Computed values

V_O in a-In-Ga-Zn-O (In:Ga:Zn = 2:3:1), N = 174 atoms, sample 1 by HSE06 (relaxed in HSE06) (remark: a learned potential made the glass; not checked against measurements) => long-range migration barrier from the deepest site (charge +2) 1.69 eV
an O vacancy in amorphous In-Ga-Zn oxide (In:Ga:Zn = 1:2:1), 171-atom sample no. 6 by HSE (remark: a learned potential made the glass; not checked against measurements) => long-range migration barrier from the deepest site (charge +2) 1.43 eV
V_O in a-In-Ga-Zn-O (In:Ga:Zn = 10:1:1), N = 177 atoms, sample 1 by DD-PBE0 (remark: a learned potential made the glass; not checked against measurements) => long-range migration barrier from the deepest site (charge +2) 1.38 eV
H at an interstitial site in amorphous In-Ga-Zn oxide (In:Ga:Zn = 1:1:4 at. ratio), N = 156 atoms, sample 3 by r²SCAN (remark: a learned potential made the glass; the activation energy is too high, to judge by measurements) => long-range migration barrier from the deepest site (charge +1) 1.20 eV
a-InGaZnO4 containing one V_O (cooling rate = 3 K/ps), N = 168 atoms, sample 4 by HSE (remark: a learned potential made the glass; not checked against measurements) => long-range migration barrier from the deepest site (charge +2) 2.12 eV
H interstitial in amorphous Ga-Zn-O (Ga:Zn = 2:1), N = 168 atoms, sample 7 by DD-PBE0 (remark: a learned potential made the glass; the activation energy is too high, to judge by measurements) => long-range migration barrier from the deepest site (charge +1) 1.33 eV
oxygen vacancy in amorphous In–Ga–O (In:Ga = 1:5), N = 180 atoms, sample 1 by HSE06 (relaxed in HSE06) (remark: a learned potential made the glass; not checked against measurements) => long-range migration barrier from the deepest site (charge +2) 1.66 eV
an O vacancy in amorphous In-Ga-Zn oxide (In:Ga:Zn = 1:3:6), 154-atom sample no. 2 by r²SCAN (remark: a learned potential made the glass; not checked against measurements; corrected for the glass's own relaxation) => long-range migration barrier from the deepest site (charge +2) 1.76 eV
H interstitial in amorphous In-Zn-O (In:Zn = 2:1), N = 168 atoms, sample 7 by DD-PBE0 (remark: a learned potential made the glass; the activation energy is too high, to judge by measurements) => long-range migration barrier from the deepest site (charge +1) 1.40 eV
oxygen vacancy in amorphous In–Ga–O (In:Ga = 2:1), N = 180 atoms, sample 5 by HSE06 (relaxed in HSE06) (remark: a learned potential made the glass; not checked against measurements; corrected for the glass's own relaxation) => long-range migration barrier from the deepest site (charge +2) 1.01 eV
interstitial H in amorphous In-Zn oxide (In:Zn = 1:1), 162-atom sample no. 6 by r²SCAN (remark: a learned potential made the glass; the activation energy is too high, to judge by measurements) => long-range migration barrier from the deepest site (charge +1) 1.18 eV
interstitial H in amorphous Ga2O3, 180-atom sample no. 2 by HSE06 (relaxed in HSE06) (remark: a learned potential made the glass; the activation energy is too high, to judge by measurements) => long-range migration barrier from the deepest site (charge +1) 1.22 eV
H at an interstitial site in amorphous In-Ga-Zn oxide (In:Ga:Zn = 2:1:2 at. ratio), N = 161 atoms, sample 2 by DD-PBE0 (remark: a learned potential made the glass; the activation energy is too high, to judge by measurements) => long-range migration barrier from the deepest site (charge +1) 1.55 eV
an O vacancy in amorphous In-Ga-Zn oxide (In:Ga:Zn = 2:1:1), 171-atom sample no. 7 by HSE (remark: a learned potential made the glass; not checked against measurements; corrected for the glass's own relaxation) => long-range migration barrier from the deepest site (charge +2) 1.26 eV
H interstitial in amorphous In-Ga-O (In:Ga = 3:1), N = 180 atoms, sample 5 by r²SCAN (remark: a learned potential made the glass; the activation energy is too high, to judge by measurements) => long-range migration barrier from the deepest site (charge +1) 1.67 eV
interstitial H in amorphous In-Zn oxide (In:Zn = 1:3), mean over samples by HISS (remark: a learned potential made the glass; the activation energy is too high, to judge by measurements) => long-range migration barrier from the deepest site (charge +1) 1.44 eV
interstitial H in amorphous Ga-Zn oxide (Ga:Zn = 1:5), 150-atom sample no. 2 by HSE (remark: a learned potential made the glass; the activation energy is too high, to judge by measurements) => long-range migration barrier from the deepest site (charge +1) 1.35 eV
H at an interstitial site in amorphous In-Ga-Zn oxide (In:Ga:Zn = 3:1:2 at. ratio), N = 168 atoms, sample 2 by HISS (remark: a learned potential made the glass; the activation energy is too high, to judge by measurements; the highest saddle's energy is only estimated) => long-range migration barrier from the deepest site (charge +1) 1.42 eV
H interstitial in amorphous In-Zn-O (In:Zn = 1:5), mean of the samples by HSE (remark: a learned potential made the glass; the activation energy is too high, to judge by measurements) => long-range migration barrier from the deepest site (charge +1) 1.21 eV
interstitial H in amorphous In-Ga oxide (In:Ga = 1:2), 180-atom sample no. 6 by r²SCAN (remark: a learned potential made the glass; the activation energy is too high, to judge by measurements) => long-range migration barrier from the deepest site (charge +1) 1.27 eV
interstitial H in amorphous In2O3, mean over samples by HSE (remark: a learned potential made the glass; the activation energy is too high, to judge by measurements) => long-range migration barrier from the deepest site (charge +1) 1.35 eV
V_O in a-In-Ga-Zn-O (In:Ga:Zn = 1:4:1), N = 174 atoms, sample 1 by r²SCAN (remark: a learned potential made the glass; not checked against measurements; corrected for the glass's own relaxation; a lower path may be missing) => long-range migration barrier from the deepest site (charge +2) 2.05 eV
H interstitial in amorphous Ga-Zn-O (Ga:Zn = 1:2), N = 156 atoms, sample 2 by r²SCAN (remark: a learned potential made the glass; the activation energy is too high, to judge by measurements) => long-range migration barrier from the deepest site (charge +1) 1.57 eV
V_O in a-In-Ga-Zn-O (In:Ga:Zn = 2:1:3), mean of the samples by r²SCAN (remark: a learned potential made the glass; not checked against measurements) => long-range migration barrier from the deepest site (charge +2) 1.36 eV
interstitial H in amorphous In-Zn oxide (In:Zn = 1:2), 156-atom sample no. 6 by HSE06 (relaxed in HSE06) (remark: a learned potential made the glass; the activation energy is too high, to judge by measurements) => long-range migration barrier from the deepest site (charge +1) 1.36 eV
interstitial H in amorphous In-Ga oxide (In:Ga = 1:1), mean over samples by HSE06 (relaxed in HSE06) (remark: a learned potential made the glass; the activation energy is too high, to judge by measurements) => long-range migration barrier from the deepest site (charge +1) 1.51 eV
H at an interstitial site in amorphous In-Ga-Zn oxide (In:Ga:Zn = 4:1:1 at. ratio), N = 174 atoms, sample 1 by HISS (remark: a learned potential made the glass; the activation energy is too high, to judge by measurements) => long-range migration barrier from the deepest site (charge +1) 1.88 eV
interstitial H in amorphous In-Ga-Zn oxide (In:Ga:Zn = 3:2:1), 174-atom sample no. 5 by HISS (remark: a learned potential made the glass; the activation energy is too high, to judge by measurements) => long-range migration barrier from the deepest site (charge +1) 1.20 eV
V_O in a-In-Ga-Zn-O (In:Ga:Zn = 1:1:2), N = 162 atoms, sample 1 by DD-PBE0 (remark: a learned potential made the glass; not checked against measurements; corrected for the glass's own relaxation) => long-range migration barrier from the deepest site (charge +2) 1.39 eV
H at an interstitial site in amorphous In-Ga-Zn oxide (In:Ga:Zn = 4:2:3 at. ratio), N = 168 atoms, sample 5 by HSE (remark: a learned potential made the glass; the activation energy is too high, to judge by measurements; the highest saddle's energy is only estimated) => long-range migration barrier from the deepest site (charge +1) 1.56 eV
H at an interstitial site in amorphous In-Ga-Zn oxide (In:Ga:Zn = 5:1:3 at. ratio), N = 168 atoms, sample 4 by r²SCAN (remark: a learned potential made the glass; the activation energy is too high, to judge by measurements) => long-range migration barrier from the deepest site (charge +1) 1.41 eV
H interstitial in amorphous Ga-Zn-O (Ga:Zn = 1:1), N = 162 atoms, sample 1 by HSE (remark: a learned potential made the glass; the activation energy is too high, to judge by measurements) => long-range migration barrier from the deepest site (charge +1) 1.32 eV